Simulation summary

## chlorine-passivated Si(100)-2×1 surface with a single Cl on every dimer atom, surface Si atom (bonded to 3 Si, and to C of the adsorbate; 1.9 Å below the adsorbate-free surface's top heavy atom) beside reacted AlMe2(OiPr) (split into C4H10AlClO (with Cl from the slab, with no bond to the surface) and CH3 (on Si)), coverage 0.85 per nm²
HSE06 ΔSCF on r2SCAN+rVV10 geometries results
remark: its lab check passed, but had no case like this; other products may be lower
core-level Si 2p3/2 binding energy (from the vacuum level of the adsorbate-free surface, calibrated to one measured line): 105.26 eV
core-level Si 2p3/2 binding-energy shift (relative to the substrate's own line): 0.19 eV

## trimethylsilylated α-cristobalite SiO2(101) (2.4 OSiMe3/nm², 2.4 OH/nm²), surface Si atom (bonded to O and 2 C, and to O of the adsorbate; 1.2 Å below the adsorbate-free surface's top heavy atom) beside reacted O3 (turned into CH3O3 (with CH3 from the slab, on Si)), coverage 0.61 per nm²
PBEsol ΔSCF on r2SCAN+rVV10 geometries results
remark: its lab check passed, but had no case like this; one of several forms of this termination; other products may be lower
core-level Si 2p3/2 binding energy (from the vacuum level of the adsorbate-free surface, calibrated to one measured line): 106.38 eV
core-level Si 2p3/2 binding-energy shift (relative to the substrate's own line): -1.21 eV